Si(100)-(2×1), with one H on each dimer atom, etch step (*Si)2(*SiH)SiF + HF(g) + H2O(g) → (*Si)2SiF2 + *SiH2 + H2O(g) (HF breaking the Si-Si dimer bond, with H2O as the proton's relay; biaxially strained by +2%), 1.23 nm² cell by rev-vdW-DF2//r²SCAN+rVV10 (remark: r2SCAN+rVV10 missed its lab check on barriers; a higher saddle may lie on the way; the saddle covers only part of the step) -> activation barrier (from the adsorbed state) 0.98 eV, transition-state energy (relative to the separated reactants) 0.21 eV, reverse barrier (from the adsorbed products) 1.90 eV
a-HfO₂ with an OH site density of 6.7 sites/nm², reaction O-H* + Hf(OtBu)4 → O-Hf(OtBu)3* + tBuOH (Hf(OtBu)4 = tetrakis(tert-butoxo)hafnium) at a full inhibitor layer of bis(dimethylamino)dimethylsilane (bound by SiMe2(NMe2)2 + H* → SiC4H12N* + C2H7N; 1.7 per nm²), less one molecule per cell,, slab cell with a surface area of 1.19 nm² by optB88-vdW//r²SCAN+rVV10 (remark: not checked against measurements; crowded by its periodic images; one patch of a glass that a learned potential made) -> activation barrier (from the adsorbed state) 0.56 eV
amorphous SiO₂ with 4.1 Si-CH₃ groups/nm², reaction MoOCl4 → MoOCl3* + Cl* (opening one of the surface's Si-O bonds), slab cell with a surface area of 1.45 nm² by rev-vdW-DF2//r²SCAN+rVV10 (remark: r2SCAN+rVV10 missed its lab check on barriers; a higher saddle may lie on the way; may include the release of crowding strain; one patch of a glass that a learned potential made; the slab may have a lower form) -> activation barrier (from the adsorbed state) 1.30 eV, transition-state energy (relative to the separated reactants) 0.79 eV
amorphous InGaZnO₄ surface bearing 6.9 OH groups per nm², reaction O-MoO2Cl* + H2O → O-MoO2(OH)* + HCl (co-reactant's ligand exchange; following O-H* + MoO2Cl2 → O-MoO2Cl* + HCl; the grafted Mo is bonded to one O and one OH of the surface), lateral cell area of 1.16 nm² by RPBE//r²SCAN+rVV10 (remark: r2SCAN+rVV10 missed its lab check on barriers; a higher saddle may lie on the way; no saddle was found; one patch of a glass that a learned potential made; the barrier may be largely the molecule's release from another site) -> activation barrier (from the adsorbed state) 0.83 eV
otherwise H-covered Si(001) with a (2×1) reconstruction, reaction SiH3Cl(g) → SiH2Cl* + H* (dissociative adsorption; SiH2Cl goes to the Ge atom and H to the Si atom) at the two atoms of one dimer (bare Si and bare Ge), lateral cell area of 2.36 nm² by r²SCAN+rVV10 (remark: this method missed its lab check on barriers) -> activation barrier (from the adsorbed state) 0.14 eV, transition-state energy (relative to the separated reactants) -0.31 eV, reverse barrier 1.87 eV
a-Si₃N₄ with 4.3 NH₂/nm² and 4.3 NH/nm², reaction NH2* + iPrOH → OiPr* + NH3 (iPrOH = isopropanol), slab cell with a surface area of 1.16 nm² by optB88-vdW//r²SCAN+rVV10 (remark: r2SCAN+rVV10 missed its lab check on barriers; its edge-sharing tetrahedra may be unusually reactive; one patch of a glass that a learned potential made; the slab has a lower form) -> activation barrier (from the adsorbed state) 1.54 eV, transition-state energy (relative to the separated reactants) 0.59 eV
clean (100) surface of TiN, reaction BuSH → SBu* + H* (by S-H scission, on the surface's metal atoms; BuSH = butanethiol), slab cell with a surface area of 1.16 nm² by r²SCAN+rVV10 (remark: this method missed its lab check on barriers; a structure isn't fully relaxed) -> activation barrier (from the adsorbed state) 0.66 eV, transition-state energy (relative to the separated reactants) -0.40 eV
hydroxylated monoclinic ZrO2(-111), with 4.5 bridging OH per nm², carrying the product of O-H* + Ru(EtCp)2 → O-Ru(EtCp)* + EtCpH, reaction Ru(EtCp)* + H2 → RuH(EtCp)* + H* (with that H on an atom that held the fragment), slab cell with a surface area of 1.33 nm² by rev-vdW-DF2//r²SCAN+rVV10 (remark: not checked against measurements; the precursor's own reaction is doubtful) -> activation barrier (from the adsorbed state) 0.55 eV, transition-state energy (relative to the separated reactants) 0.41 eV, reaction energy (from the separated reactants to the adsorbed products) 0.19 eV
clean (101̄0) face of GaN, reaction Al(CH3)3(g) → Al(CH3)2* + CH3* (dissociative adsorption; Al(CH3)2 goes to the N atom and CH3 to the Ga atom) at two top atoms that surface each other across a trough (bare Ga and bare N), lateral cell area of 1.32 nm² by RPBE//r²SCAN+rVV10 (remark: r2SCAN+rVV10 missed its lab check on barriers) -> activation barrier (from the adsorbed state) 0.00 eV, transition-state energy (relative to the separated reactants) -0.62 eV, reverse barrier 0.50 eV
H-passivated 4H-SiC(0001) surface with bilayer steps, reaction CH3(g) + H* → CH4(g) (abstraction by a radical) at a surface C atom at a step's edge, lateral cell area of 2.62 nm² by r²SCAN+rVV10 (remark: this method missed its lab check on barriers) -> activation barrier (from the adsorbed state) 0.44 eV, transition-state energy (relative to the separated reactants) 0.28 eV, reverse barrier (from the adsorbed products) 0.68 eV, overall barrier (largest rise from any state to a later one, desorption included) 0.44 eV
Mo native oxide, modeled as a-MoO₃ with 4.1 OH/nm², reaction Ru(dmpd)2 → Ru(dmpd)* + dmpd* (Ru(dmpd)2 = bis(2,4-dimethylpentadienyl)ruthenium), slab cell with a surface area of 1.46 nm² by rev-vdW-DF2//r²SCAN+rVV10 (remark: r2SCAN+rVV10 missed its lab check on barriers; a structure isn't fully relaxed; from a constrained structure, not a true saddle; includes a surface proton's move; its electronic state is in doubt; one patch of a glass that a learned potential made) -> activation barrier (from the adsorbed state) 2.33 eV
AlN(0001), with NH2 on three in four of the top Al atoms and NH3 on the rest, reaction NH2* + BuSH → SBu* + NH3 (BuSH = butanethiol), 1.00 nm² cell by HSE06-D3(BJ)//r²SCAN+rVV10 (remark: r2SCAN+rVV10 missed its lab check on barriers; the polar slab has an unscreened field; the saddle may be that of another motion) -> activation barrier (from the adsorbed state) 1.99 eV, transition-state energy (relative to the separated reactants) 1.43 eV